First-principles data

According to r²SCAN, GaMgNiPd [No. 216] has a number of electrons in occupied 3d states per Ni atom of 9.0, a normalized first moment of the occupied Ni 3d projected density of states about E_F of -1.69 eV, a number of electrons in occupied 4d states per Pd atom of 9.4, a normalized first moment of the occupied Pd 4d projected density of states about E_F of -3.79 eV, a number of electrons in occupied 4s states per Ga atom of 1.3 and a normalized first moment of the occupied Ga 4s projected density of states about E_F of -7.30 eV.

At the r²SCAN level, Na2O4RbV [No. 121] shows a number of electrons in occupied 4p states per Rb atom of 6.0, an occupied Rb 4p band center relative to the valence band maximum of -8.70 eV, a number of electrons in occupied 3d states per V atom of 3.0, an occupied V 3d band center relative to the valence band maximum of -2.42 eV, a number of electrons in occupied 2p states per O atom of 5.0 and an occupied O 2p band center relative to the valence band maximum of -1.34 eV.

According to r²SCAN+rVV10, Eu3HgO [No. 221] has a number of electrons in occupied 5d states per Eu atom of 1.5, a normalized first moment of the occupied Eu 5d projected density of states about E_F of -2.14 eV, a number of electrons in occupied 4f states per Eu atom of 6.8, a normalized first moment of the occupied Eu 4f projected density of states about E_F of -0.40 eV, a number of electrons in occupied 5d states per Hg atom of 9.8 and a normalized first moment of the occupied Hg 5d projected density of states about E_F of -7.23 eV.

According to r²SCAN+rVV10, C16H16BrNO4 [No. 9] has a number of electrons in occupied 2p states per C atom of 2.7, an occupied C 2p band center relative to the valence band maximum of -5.17 eV, a number of electrons in occupied 1s states per H atom of 0.7, an occupied H 1s band center relative to the valence band maximum of -5.63 eV, a number of electrons in occupied 2p states per O atom of 4.3 and an occupied O 2p band center relative to the valence band maximum of -4.13 eV.